We ran Boltzmann transport at a constant relaxation time (r²SCAN's bands fitted to HSE06's, with spin-orbit coupling) on Ga₂GeSe (I-42d) (temperature: 600, bands: hse06, doping: 20) and found that its Seebeck coefficient with 10²⁰ holes per cm³ at 600 K from the bands alone is 250 μV/K, its conductivity mass with 10²⁰ holes per cm³ at 600 K is 0.62 mₑ, its complexity factor with 10²⁰ holes per cm³ at 600 K is 4.1, its peak power factor with holes at 600 K for 10 fs is 44.6 μW/(cm K²), its peak power factor with holes at 600 K for 10 fs along the best axis is 45.0 μW/(cm K²) and its ratio of the best axis's peak power factor with holes at 600 K to the worst axis's at that doping is 1.0.